Calculations on the aqueous [Co(C4H3O6)(H2O)3]⁻ ion (octahedral, quartet, ligand bound by 1 alcohol O, 1 alcohol OH and 1 carboxyl O, protonated at coordinated alcohol O; ligand, in any protonation state: L-tartrate) with B3LYP-D4/C-PCM with no outer waters yield a bond length from Co to the ligand's alcohol O of 1.966 Å, a Co–O_carboxyl bond distance of 2.126 angstrom, a bond length from Co to the ligand's alcohol OH of 2.290 Å, a min. Co–water bond length of 2.116 angstrom and a length of the longest cobalt–water bond of 2.192 angstrom.